Computed values

- WO3 (P21/c), temperature: 900, bands: hse06, carriers: electrons, doping: 19: AMSET without the carriers' screening of phonons (r²SCAN's bands fitted to HSE06's, with spin-orbit coupling) AMSET thermopower at n = 10¹⁹ cm⁻³ and T = 900 K -449 μV/K, AMSET-calculated power factor (PF) at 900 K, maximised over electron concentration 8.1 μW/(cm K²), AMSET power factor at 900 K and optimal electron doping along the most favourable axis 10.9 μW/(cm K²), AMSET peak σS² along the most favourable axis divided by σS² along the least favourable axis at equal n-type doping and 900 K 2.5, ZT at optimal n-type doping (T = 900 K, assumed κL) 0.46